Calculated properties

Within r2SCAN, a neutral Ag-on-Zn antisite in Ag3ZnAl6 [P-3m1] (40-atom cell) is found to have a mean outward shift of the defect site's first shell of neighbours of 0.022 Å and a largest shift of a host atom of 0.044 Å.
The Sc(Ru)^0 defect in Ga2 Ru2 Sc1 [P4/mbm] (30-site supercell) was studied in r2SCAN (remark: doubtful: the cell's symmetry or starting geometry may have kept it from a lower structure), where its mean outward shift of the defect site's first shell of neighbours equals 0.113 Å and its largest shift of a host atom equals 0.211 Å.
A neutral O vacancy (site 4 of 4) in PdCuP2O7 [C2] (33-atom cell) was studied in PBEsol (remark: not the ground state), where its mean outward shift of the defect site's first shell of neighbours equals -0.235 Å and its largest shift of a host atom equals 0.713 Å.
Within r2SCAN+rVV10, a neutral S-on-Mo antisite (site 1 of 4) in Mo2STe3 [Pmm2] (24-atom cell) is found to have a mean outward shift of the defect site's first shell of neighbours of 0.254 Å and a largest shift of a host atom of 0.573 Å.
Within r2SCAN, the Mg(Ga)^0 defect in ordered Mg0.5Zn0.5GaAlO4 [Imm2] (28-site supercell) is found to have a mean outward shift of the defect site's first shell of neighbours of 0.054 Å and a largest shift of a host atom of 0.067 Å.
The Ag(Pd)^0 defect in Ag1 Pd1 [P-6m2] (36-site supercell) was studied in r2SCAN, where its mean outward shift of the defect site's first shell of neighbours equals 0.015 Å and its largest shift of a host atom equals 0.016 Å.
The v(Pb)^0 defect (site 2 of 2) in ordered MgPbS1.75Se0.25 [C2/m] (32-site supercell) was studied in r2SCAN, where its mean outward shift of the defect site's first shell of neighbours equals 0.096 Å and its largest shift of a host atom equals 0.235 Å.
Within r2SCAN, the Ga(In)^0 defect (next to 3 As and 1 Sb) in ordered In0.4Ga0.6As0.2Sb0.8 [Cm] (30-site supercell) is found to have a mean outward shift of the defect site's first shell of neighbours of -0.131 Å and a largest shift of a host atom of 0.140 Å.
Within r2SCAN, the P(Nb)^0 defect in Nb1 P1 Rh1 [Pnma] (24-site supercell) is found to have a mean outward shift of the defect site's first shell of neighbours of 0.016 Å and a largest shift of a host atom of 0.332 Å.
A neutral Mg vacancy (next to 10 Mg and 2 Y) in Mg14YSn [P-6m2] (32-atom cell) was studied in r2SCAN, where its mean outward shift of the defect site's first shell of neighbours equals -0.016 Å and its largest shift of a host atom equals 0.159 Å.
The v(Ta)^0 defect in ordered Ta0.5Nb0.5C [P4/nmm] (32-site supercell) was studied in r2SCAN, where its mean outward shift of the defect site's first shell of neighbours equals 0.043 Å and its largest shift of a host atom equals 0.098 Å.
Within r2SCAN, the v(Co)^0 defect in B2 Co1 Cr2 [P4/mbm] (40-site supercell) is found to have a mean outward shift of the defect site's first shell of neighbours of 0.028 Å and a largest shift of a host atom of 0.059 Å.
The v(Sn)^0 defect (next to 2 S and 4 Se) in ordered SnS0.5Se1.5 [Pmn2_1] (24-site supercell) was studied in r2SCAN+D3(BJ), where its mean outward shift of the defect site's first shell of neighbours equals -0.353 Å and its largest shift of a host atom equals 2.162 Å.
Within r2SCAN, the v(Y)^0 defect in Ga1 Ge1 Y1 [P3m1] (24-site supercell) is found to have a mean outward shift of the defect site's first shell of neighbours of -0.069 Å and a largest shift of a host atom of 0.117 Å.
The v(Ni)^0 defect (site 2 of 3) in Ni3 Sb1 [I4/mmm] (32-site supercell) was studied in r2SCAN, where its mean outward shift of the defect site's first shell of neighbours equals -0.015 Å and its largest shift of a host atom equals 0.077 Å.
Within r2SCAN, the v(Se)^0 defect (next to 4 Ca) in Ba1 Ca2 Se4 Zn1 [Cmcm] (32-site supercell) is found to have a mean outward shift of the defect site's first shell of neighbours of 0.126 Å and a largest shift of a host atom of 0.254 Å.
A neutral vanadium antisite on the silver site in Ag2 Fe1 O8 Rb1 V2 [P-3] (42-site supercell) was studied in r2SCAN (remark: not the ground state), where its mean outward shift of the defect site's first shell of neighbours equals -0.401 Å and its largest shift of a host atom equals 0.433 Å.
Within r2SCAN, the v(O)^0 defect (next to 2 Ge and 1 Si) in ordered Si0.5Ge0.5O2 [Cmmm] (24-site supercell) is found to have a mean outward shift of the defect site's first shell of neighbours of -0.074 Å and a largest shift of a host atom of 0.168 Å.
The La(Ga)^0 defect (9-fold site) in Ga4 La1 Pt6 [P-6m2] (33-site supercell) was studied in r2SCAN, where its mean outward shift of the defect site's first shell of neighbours equals 0.243 Å and its largest shift of a host atom equals 0.577 Å.
Within r2SCAN, the v(Se)^0 defect (next to 1 Cd and 3 Zn) in ordered Cd0.125Hg0.125Zn0.75Se [P-42m] (32-site supercell) is found to have a mean outward shift of the defect site's first shell of neighbours of -0.191 Å and a largest shift of a host atom of 1.123 Å.
The Fe(Mg)^0 defect in Fe1 La2 Mg1 O6 [R-3] (40-site supercell) was studied in PBEsol, where its mean outward shift of the defect site's first shell of neighbours equals -0.051 Å and its largest shift of a host atom equals 0.075 Å.
Within r2SCAN, a neutral Ge vacancy in GeSi7 [I-42m] (32-atom cell) is found to have a mean outward shift of the defect site's first shell of neighbours of -0.014 Å and a largest shift of a host atom of 0.072 Å.
Within r2SCAN, the Hf(Rh)^0 defect (site 1 of 2) in Hf1 Nb1 Rh6 [P4/mmm] (32-site supercell) is found to have a mean outward shift of the defect site's first shell of neighbours of 0.046 Å and a largest shift of a host atom of 0.163 Å.
The Sn(Hg)^0 defect in Eu1 Hg1 S4 Sn1 [Ama2] (28-site supercell) was studied in PBEsol, where its mean outward shift of the defect site's first shell of neighbours equals 0.105 Å and its largest shift of a host atom equals 0.249 Å.
Within r2SCAN, the Ga(Al)^0 defect (3-fold site) in Al2 Ga5 N5 P2 [P1] (28-site supercell) is found to have a mean outward shift of the defect site's first shell of neighbours of 0.052 Å and a largest shift of a host atom of 0.056 Å.
Within r2SCAN, a neutral Sr vacancy (16-fold site) in SrZnGa [Imm2] (24-atom cell) is found to have a mean outward shift of the defect site's first shell of neighbours of -0.054 Å and a largest shift of a host atom of 0.106 Å.
The Pt(Pd)^0 defect in Hf2 Pd3 Pt3 [P6_3/mmc] (32-site supercell) was studied in r2SCAN, where its mean outward shift of the defect site's first shell of neighbours equals 0.001 Å and its largest shift of a host atom equals 0.021 Å.
The v(S)^0 defect (site 4 of 8) in ordered Hg0.25Zn0.75S [R3m] (48-site supercell) was studied in HSE06, where its mean outward shift of the defect site's first shell of neighbours equals -0.198 Å and its largest shift of a host atom equals 0.564 Å.
Within r2SCAN, a neutral Ga vacancy (site 4 of 5) in Ga5BAs6 [Cm] (72-atom cell) is found to have a mean outward shift of the defect site's first shell of neighbours of -0.253 Å and a largest shift of a host atom of 0.302 Å.
A neutral Sc vacancy in Sc2Ag3 [I4/mmm] (25-atom cell) was studied in r2SCAN, where its mean outward shift of the defect site's first shell of neighbours equals -0.012 Å and its largest shift of a host atom equals 0.228 Å.
Within r2SCAN, the v(Cu)^0 defect in Al4 Cu2 Ni1 [I4/mmm] (28-site supercell) is found to have a mean outward shift of the defect site's first shell of neighbours of -0.042 Å and a largest shift of a host atom of 0.052 Å.
The v(Al)^0 defect (next to 6 Al, 3 Cu and 3 Nb) in Al8 Cu2 Mo1 Nb1 [P312] (36-site supercell) was studied in r2SCAN, where its mean outward shift of the defect site's first shell of neighbours equals -0.045 Å and its largest shift of a host atom equals 0.414 Å.